Simulation summary

With r²SCAN+rVV10, we obtain for the reaction O-H* + SiH3(NiPr2) → O-SiH3* + HNiPr2 (first ligand exchange) on 4H-SiC(0001), with one OH on each top Si atom (0.98 nm² cell) (remark: this method missed its lab check on barriers; a higher saddle may lie on the way; a lower path may exist; on the hexagonally stacked one of this polytype's two terraces) a ΔE‡ (from the adsorbed state) of 0.62 eV and a transition state energy with respect to the isolated reactants of 0.10 eV.
Calculations on the reaction Zn-O + H2 → Zn-H + H-O of one molecule with one Zn-O bond in non-crystalline Zn<sub>2</sub>SiO<sub>4</sub> (at the bond with the lowest transition state found) with r²SCAN on r²SCAN+rVV10 geometries (remark: barely checked against measurements; a learned potential made the glass; probably about 0.2 eV too low, to judge by coupled cluster on molecules; the search is unsure in glasses with a metal; reducing the cations instead may be far more favourable; the attacked bond doesn't fully break; a higher saddle may lie on the way) yield an activation energy relative to the molecule's lowest-energy state next to the bond of 0.28 eV.
Calculations on the reaction O-H* + BCl3 → O-BCl2* + HCl (first ligand exchange) on hydroxylated m-HfO<sub>2</sub>(-111) slab carrying 2.3 terminal OH and 2.3 bridging OH groups per square nanometre (1.31 nm² cell) with RPBE//r²SCAN+rVV10 (remark: r2SCAN+rVV10 missed its lab check on barriers; a higher saddle may lie on the way; other bonds change too; the saddle may be that of another motion) yield an E<sub>a</sub> as the largest rise from a minimum to a saddle point of 0.54 eV.
With rev-vdW-DF2//r²SCAN+rVV10, we obtain for the reaction AsH2C(CH3)3(g) + Cl* → AsHC(CH3)3* + HCl(g) (exchange with a surface group; the molecule's H atom bonds to the surface group's Cl atom, and the rest of the molecule stays on the surface) at a surface Ga atom at the trench's edge on otherwise clean GaAs(001) with the β2(2×4) reconstruction (a neighbouring As bears H, 2.55 nm² cell) (remark: not checked against measurements; a higher saddle may lie on the way; a lower path may exist; the barrier may be largely the molecule's release from another site) a ΔE‡ (from the adsorbed state) of 1.94 eV, a transition state energy with respect to the isolated reactants of 1.01 eV and a reverse activation barrier measured from the adsorbed final state of 1.24 eV.
With r²SCAN+rVV10, we obtain for the reaction O-SiH2(NEt2)* + O3 → O-SiH2(NEtCHMe-OOOH)* (oxidant's insertion; following O-H* + SiH2(NEt2)2 → O-SiH2(NEt2)* + HNEt2; the grafted Si is bonded to one O of the surface) on OH-terminated α-cristobalite SiO<sub>2</sub>(101), 4.9 single SiOH/nm² (1.63 nm² cell) (remark: not checked against measurements; one determinant describes ozone poorly; other bonds change too) a forward barrier from an intermediate state of 0.21 eV, a transition state energy with respect to the isolated reactants of -0.35 eV and a reverse barrier height E<sub>b</sub>,rev of 1.85 eV.
With RPBE//r²SCAN+rVV10, we obtain for the reaction Al(CH3)2* + H* → AlCH3* + CH4(g) (elimination from an adsorbed fragment; the group's CH3 leaves with the other site's H) at two bonded surface atoms (Al-H and N-Al(CH3)2) on otherwise clean AlN(10-10) (1.23 nm² cell) (remark: not checked against measurements; a higher saddle may lie on the way; the forward barrier counts from a state in which a bond has already changed; the saddle covers only a later part of the step; the surface rearranged as it relaxed) a forward activation energy E<sub>a</sub> (from the initial state) of 2.09 eV.
Calculations on the reaction NH3 → NH2* + H* (dissociative adsorption) on clean TiO<sub>2</sub>(110) surface of rutile (1.15 nm² cell) with RPBE//r²SCAN+rVV10 (remark: r2SCAN+rVV10 missed its lab check on barriers; sensitive to the slab's thickness) yield a ΔE‡ (from the adsorbed state) of 0.85 eV, a transition state energy with respect to the isolated reactants of 0.15 eV and a reverse barrier height E<sub>b</sub>,rev of 0.09 eV.
With HSE06-D3(BJ)//r²SCAN+rVV10, we obtain for the reaction Si2H6(g) → SiH3* + SiH3* (dissociative adsorption) at two top atoms that face each other across a trough (bare Si and bare Si) on otherwise H-covered Si(110) (1.25 nm² cell) (remark: r2SCAN+rVV10 missed its lab check on barriers; a barrierless path may exist) a ΔE‡ (from the adsorbed state) of 0.46 eV, a transition state energy with respect to the isolated reactants of 0.02 eV, a reverse barrier height E<sub>b</sub>,rev of 2.65 eV and an E<sub>a</sub>,overall (largest energy increase from any state to a later one) of 0.46 eV.